First-principles data

formula, space group, functional, result
V2NiIr9, P4/mmm, r²SCAN, ρλ figure of merit along the worst transport axis 16.5 ×10⁻¹⁶ Ω m²
Mg3Pd12Ag, P4/mmm, r²SCAN, ρλ figure of merit along the worst transport axis 9.74 ×10⁻¹⁶ Ω m²
Hf2Ta2AlC3, P63/mmc, r²SCAN, ρλ figure of merit along the worst transport axis 66.9 ×10⁻¹⁶ Ω m²
YZn17Al, R3m, r²SCAN, ρλ figure of merit along the worst transport axis 19.4 ×10⁻¹⁶ Ω m²
Zr2Pd4Zn3, C2/m, r²SCAN, ρλ figure of merit along the worst transport axis 41.9 ×10⁻¹⁶ Ω m²
YSe, P63/mmc, r²SCAN, ρλ figure of merit along the worst transport axis 48.1 ×10⁻¹⁶ Ω m²
La4RuZn, C2/c, r²SCAN, ρλ figure of merit along the worst transport axis 36.6 ×10⁻¹⁶ Ω m²
Ce2Ir7, R-3m, r²SCAN, ρλ figure of merit along the worst transport axis 24.4 ×10⁻¹⁶ Ω m²; current spin polarization -11 %
Ca2Pd3Ge2, C2/m, r²SCAN, ρλ figure of merit along the worst transport axis 176 ×10⁻¹⁶ Ω m²
InSn2Bi, Pmmn, r2SCAN+rVV10, ρλ figure of merit along the worst transport axis 12.9 ×10⁻¹⁶ Ω m²
Fe6NiPt12, R-3, r²SCAN, ρλ figure of merit along the worst transport axis 15.7 ×10⁻¹⁶ Ω m²; current spin polarization 76 %
HoHg3, P63/mmc, r²SCAN, ρλ figure of merit along the worst transport axis 14.9 ×10⁻¹⁶ Ω m²
Ni2Pd, Pnma, r²SCAN, ρλ figure of merit along the worst transport axis 12.6 ×10⁻¹⁶ Ω m²; current spin polarization 53 %
TaCoAu, Cmcm, r²SCAN, ρλ figure of merit along the worst transport axis 47.8 ×10⁻¹⁶ Ω m²
Ca3Y3Sn4, Amm2, r²SCAN, ρλ figure of merit along the worst transport axis 62.8 ×10⁻¹⁶ Ω m²
Sr2CuIn3, Fmmm, r²SCAN, ρλ figure of merit along the worst transport axis 25.5 ×10⁻¹⁶ Ω m²
Ti3NbB4, Amm2, r²SCAN, ρλ figure of merit along the worst transport axis 18.6 ×10⁻¹⁶ Ω m²
SrCaAu4, P6/mmm, r²SCAN, ρλ figure of merit along the worst transport axis 27.8 ×10⁻¹⁶ Ω m²
Hf2Pd9Te, P4/mmm, r²SCAN, ρλ figure of merit along the worst transport axis 50.6 ×10⁻¹⁶ Ω m²
Y4HfPd15, P4/mmm, r²SCAN, ρλ figure of merit along the worst transport axis 24.4 ×10⁻¹⁶ Ω m²
YIr4B4, P42/n, r²SCAN, ρλ figure of merit along the worst transport axis 52.6 ×10⁻¹⁶ Ω m²
NbCrCo, Amm2, r²SCAN, ρλ figure of merit along the worst transport axis 19.5 ×10⁻¹⁶ Ω m²; current spin polarization 6 %
ZrZn11, I41/amd, r²SCAN, ρλ figure of merit along the worst transport axis 25.1 ×10⁻¹⁶ Ω m²
BaAu2Zn, R-3m, r²SCAN, ρλ figure of merit along the worst transport axis 30.3 ×10⁻¹⁶ Ω m²